First-principles data

| Compound | Symmetry | Functional | Remark | Formation energy referenced to the P21/m phases of CsH$_2$AsO$_4$ and CsH$_2$PO$_4$ [meV atom⁻¹] |
|---|---|---|---|---|
| Cs$_2$H$_4$AsPO$_8$ | Pm, no. 6 | r²SCAN+rVV10 | doubtful: the cell and its end members may not have kept one structure | 2.091 |